Formula	System	Method	Remark	Result
amorphous In-Ga-Zn oxide (In:Ga:Zn = 1:4:1)	O atom (bonded to 3 Ga at 1.83 to 2.01 Å), defect-free, quenched sample 2	HSE06 on r²SCAN geometries	such values missed their lab check; a learned potential made the glass	quadrupole coupling C_Q of ¹⁷O 4.94 MHz
InGaZnO4 in a low-density amorphous state at 4.75 g/cm³	O atom (bonded to 1 In, 1 Ga and 1 Zn; 3.17 Å from the defect) at an O vacancy holding two H (charge +2; as one H on metal and a hydroxyl; the missing O was bonded to 2 In and 1 Ga; nearest metals Ga at 1.7 Å, In at 2.0 Å, In at 2.4 Å, Ga at 3.3 Å and Zn at 3.8 Å)	LAK on r²SCAN geometries	such values missed their lab check; a learned potential made the glass	quadrupole coupling C_Q of ¹⁷O 4.68 MHz
non-crystalline In–Ga–Zn oxide with [In]:[Ga]:[Zn] = 1:3:6	O atom (bonded to 1 Ga and 3 Zn at 1.84 to 2.35 Å), defect-free, melt-quenched sample 2	LAK on r²SCAN geometries	such values missed their lab check; a learned potential made the glass; the sign means little, as η is near 1	quadrupole coupling C_Q of ¹⁷O -2.44 MHz
am-In2O3	O atom (bonded to 4 In at 2.08 to 2.26 Å), defect-free, melt-quenched sample 3	r²SCAN with semicore states	such values missed their lab check; a learned potential made the glass	quadrupole coupling C_Q of ¹⁷O 1.63 MHz
non-crystalline In–Ga–Zn oxide with [In]:[Ga]:[Zn] = 1:1:2	O atom (bonded to 1 In, 1 Ga and 2 Zn at 1.86 to 2.13 Å), defect-free, melt-quenched sample 4	DFT-r2SCAN	such values missed their lab check; a learned potential made the glass	quadrupole coupling C_Q of ¹⁷O 3.66 MHz; field-gradient asymmetry η 0.55
non-crystalline In–Ga–Zn oxide with [In]:[Ga]:[Zn] = 4:2:3	O atom (of a hydroxyl; neighbours Zn at 2.12 Å (which has 5 O), In at 2.24 Å (6 O), In at 2.31 Å (6 O); H at 0.996 Å; 1.0 Å from the defect) at interstitial H (charge -1; as a hydroxyl; nearest metals In at 2.3 Å, In at 2.5 Å, Zn at 2.5 Å, In at 2.6 Å and In at 2.8 Å)	LAK on r²SCAN geometries	such values missed their lab check; a learned potential made the glass; metals trap two of the electrons, and in HSE06 such forms are almost never as stable as charge +1	quadrupole coupling C_Q of ¹⁷O -4.67 MHz; field-gradient asymmetry η 0.62
a-InGaO (In:Ga = 2:1)	O atom (bonded to 4 In at 2.10 to 2.34 Å), defect-free, melt-quenched sample 1	r²SCAN with semicore states	such values missed their lab check; a learned potential made the glass	quadrupole coupling C_Q of ¹⁷O -1.99 MHz
am-Ga2O3	O atom (neighbours Ga at 1.85 Å (which has 4 O), Ga at 1.89 Å (4 O), Ga at 2.05 Å (5 O); 3.57 Å from the defect) at an O vacancy (charge 0; the missing O was bonded to 2 Ga; nearest metals Ga at 1.3 Å, Ga at 1.6 Å, Ga at 3.0 Å, Ga at 3.5 Å and Ga at 3.7 Å)	HSE06 on r²SCAN geometries	such values missed their lab check; a learned potential made the glass; includes a lasting rearrangement of the glass	quadrupole coupling C_Q of ¹⁷O 5.66 MHz; field-gradient asymmetry η 0.65
non-crystalline In–Ga–Zn oxide with [In]:[Ga]:[Zn] = 2:1:1	O atom (bonded to 1 In and 2 Zn; 2.18 Å from the defect) at an O vacancy (charge +2; the missing O was bonded to 1 In, 1 Ga and 2 Zn; nearest metals Zn at 1.9 Å, In at 2.4 Å, Zn at 2.8 Å, Ga at 2.8 Å and Ga at 3.6 Å)	HSE06 on r²SCAN geometries	such values missed their lab check; a learned potential made the glass; includes a lasting rearrangement of the glass	quadrupole coupling C_Q of ¹⁷O 6.32 MHz
amorphous Ga-Zn oxide (Ga:Zn = 5:1)	O atom (bonded to 3 Ga; 3.42 Å from the defect) at an O vacancy holding two H (charge +2; as one H on metal and a hydroxyl; the missing O was bonded to 2 Ga and 2 Zn; nearest metals Ga at 1.8 Å, Zn at 2.2 Å, Ga at 2.3 Å, Zn at 2.5 Å and Ga at 3.2 Å)	DFT-r2SCAN	such values missed their lab check; a learned potential made the glass	quadrupole coupling C_Q of ¹⁷O 6.07 MHz; field-gradient asymmetry η 0.57
a-InGaO (In:Ga = 1:1)	O atom (bonded to 1 In and 2 Ga; to 2 In and 2 Ga without the defect; 3.88 Å from the defect) at interstitial H (charge -1; as a hydroxyl; nearest metals In at 2.4 Å, In at 2.5 Å, Ga at 2.8 Å, In at 2.9 Å and In at 3.0 Å)	LAK on r²SCAN geometries	such values missed their lab check; a learned potential made the glass; it may ionize in a larger cell; metals trap two of the electrons, and in HSE06 such forms are almost never as stable as charge +1; includes a lasting rearrangement of the glass	quadrupole coupling C_Q of ¹⁷O 4.05 MHz
non-crystalline In–Ga–Zn oxide with [In]:[Ga]:[Zn] = 2:1:3	O atom (bonded to 3 In and 1 Zn; 3.10 Å from the defect) at an O vacancy (charge 0; the missing O was bonded to 1 In, 1 Ga and 2 Zn; nearest metals Ga at 1.7 Å, In at 1.9 Å, Zn at 2.0 Å, Zn at 2.6 Å and Ga at 2.8 Å)	DFT-r2SCAN	such values missed their lab check; a learned potential made the glass; it may ionize in a larger cell	quadrupole coupling C_Q of ¹⁷O 2.87 MHz; field-gradient asymmetry η 0.63